First-principles data

Crystal, Space group, Functional, Result, measured
Ag4Zn4Al, "I4/mmm, #139", r²SCAN, "unscreened free-carrier plasma energy ħω_p 7.88 eV; minimum principal-axis bare plasma energy ħω_p,min 7.18 eV; lowest plasmon frequency 9.64 eV; Q_LSP (−ε′/ε″) at 633 nm 1.0; αs (opaque sample) 21 %; luminous transmittance T_lum for a 10 nm thin film 21 %", -
Sr3IrSb3, "C2/m, #12", r²SCAN+rVV10, free-carrier plasma frequency 2.25 eV; root mean square (RMS) electron velocity on the Fermi surface 3.59 ×10⁵ m/s; ρλ 38.4 ×10⁻¹⁶ Ω m²; smallest intraband plasma frequency 0.97 eV; largest intraband plasma frequency 3.39 eV; resistivity scaling figure of merit ρλ for the best axis 19.2 ×10⁻¹⁶ Ω m², -
ScNi2Zn2, "C2/m, #12", r²SCAN, "unscreened free-carrier plasma energy ħω_p 4.25 eV; minimum principal-axis bare plasma energy ħω_p,min 3.97 eV; lowest plasmon frequency 13.76 eV; Q_LSP (−ε′/ε″) at 633 nm 0.09; αs (opaque sample) 41 %; luminous transmittance T_lum for a 10 nm thin film 25 %", -
PbTe, "P63/mmc, #194", r²SCAN+rVV10, ∂Eg/∂p -117 meV/GPa; theoretical ∂Eg/∂(ln V) 4.89 eV; theoretical logarithmic volume derivative of the minimum direct bandgap 2.78 eV; K 41.8 GPa, "PbTe (Fm-3m): pressure slope of the gap = -70 meV/GPa; PbTe (cubic, Fm-3m): bulk modulus = 39 GPa (298 K)"
Nb4W3, "Cm, #8", r²SCAN, real dielectric function ε1(633 nm) -3.2; imaginary part of the relative permittivity at 633 nm 24, -
TaFeRuIr, "Pmmm, #47", HSE06, theoretical bandgap energy 0.00 eV, -
ordered Ni3In0.2Al0.8, "P4/mmm, #123", r²SCAN, mean Bader atomic volume of nickel 12.8 Å^3; mean Bader atomic volume of indium 13.8 Å^3; mean Bader atomic volume of aluminum 5.1 Å^3, -
TiNb2Te4, C2/m, r²SCAN, titanium 3d occupation number per atom 2.9; DOS-weighted average of E − EF over occupied Ti 3d states -1.67 eV; niobium 4d occupation number per atom 4.4; DOS-weighted average of E − EF over occupied Nb 4d states -2.28 eV; tellurium 5s occupation number per atom 1.7; DOS-weighted average of E − EF over occupied Te 5s states -11.78 eV, -
Sr2Pd6ZnB, "R-3m, #166", r²SCAN, E_f -0.58 eV per atom, -
KAg2YBr6, R3, r²SCAN+rVV10, occupied Br 4p band center relative to the valence band maximum -2.50 eV, -
Ti10Sn7, P-31m, r²SCAN, theoretical bandgap energy 0.00 eV, -
Pt4Cu3B3, I-43d, r²SCAN, elastic stiffness C11 328 GPa; elastic stiffness C12 171 GPa; elastic stiffness C44 29.5 GPa, -
RbK2PdF5, "P4/mbm, #127", r²SCAN, density of states effective mass for electrons 31 m0; effective density of states in the conduction band at 300 K 4.3e+21 cm⁻³; energy offset of the second conduction band from the first 0.00 eV; mh* 26 m0; density of states effective mass of holes 29 m0; effective density of states for holes at T = 300 K 4e+21 cm⁻³, -
YMoC2, "Pnma, #62", r²SCAN, free-carrier plasma frequency 3.23 eV; root mean square (RMS) electron velocity on the Fermi surface 4.02 ×10⁵ m/s; ρλ 20.8 ×10⁻¹⁶ Ω m²; smallest intraband plasma frequency 2.66 eV; largest intraband plasma frequency 3.78 eV; resistivity scaling figure of merit ρλ for the best axis 16.6 ×10⁻¹⁶ Ω m², -
Ag5Mn2F12, "C2/m, #12", r²SCAN+U, mass per unit volume 5.29 g/cm^3, -
Ca2AuGa3Al4, "P-4m2, #115", r²SCAN, free-carrier plasma frequency 4.31 eV; root mean square (RMS) electron velocity on the Fermi surface 7.93 ×10⁵ m/s; ρλ 22.7 ×10⁻¹⁶ Ω m²; smallest intraband plasma frequency 1.80 eV; largest intraband plasma frequency 5.12 eV; resistivity scaling figure of merit ρλ for the best axis 16.5 ×10⁻¹⁶ Ω m², -
LiSrN, "Pnma, #62", r²SCAN, magnitude of CQ(Sr) 58.6 MHz; highest ν_NQR(Sr) 9.65 MHz; principal component of the electric field gradient at the nitrogen site 0.76 ×10²¹ V/m²; quadrupole asymmetry parameter for nitrogen 0.50; magnitude of CQ(N) 0.376 MHz; highest ν_NQR(N) 0.329 MHz, -
Cu2In2O5, "Pna21, #33", r²SCAN, mean Bader atomic volume of copper 10.6 Å^3; mean Bader atomic volume of indium 11.8 Å^3; mean Bader atomic volume of oxygen 12.5 Å^3, -
La3Y4S8, "C2/m, #12", r²SCAN, shear elastic modulus 44.8 GPa; elastic modulus (E) 113 GPa; Poisson's ratio σ 0.26; mass per unit volume 4.62 g/cm^3; K 77.7 GPa; elastic anisotropy index Aᵁ 1.2, -
BaCaTa2O7, "Immm, #71", r²SCAN, elastic stiffness C44 70.3 GPa; elastic stiffness C55 41.8 GPa; elastic stiffness C66 81.6 GPa, -
Y2PdAu3, "Pmm2, #25", r²SCAN, "unscreened free-carrier plasma energy ħω_p 5.02 eV; minimum principal-axis bare plasma energy ħω_p,min 4.57 eV; lowest plasmon frequency 10.48 eV; Q_LSP (−ε′/ε″) at 633 nm 0.29; αs (opaque sample) 42 %; luminous transmittance T_lum for a 10 nm thin film 41 %", -
HfNi4Pd, "F-43m, #216", r²SCAN, g(EF) 0.79 per eV per atom, -
La2NiPdSi4, "Amm2, #38", r²SCAN, shear elastic modulus 63.2 GPa; elastic modulus (E) 160 GPa; Poisson's ratio σ 0.26; mass per unit volume 6.12 g/cm^3; K 112 GPa; elastic anisotropy index Aᵁ 0.21, -
Na2HI, "P4/nmm, #129", r²SCAN, energy above the ground-state hull 17 meV atom⁻¹; cohesive energy 2.30 eV per atom; mass per unit volume 3.07 g/cm^3; spin-orbit-corrected formation energy per atom -0.861 eV per atom, -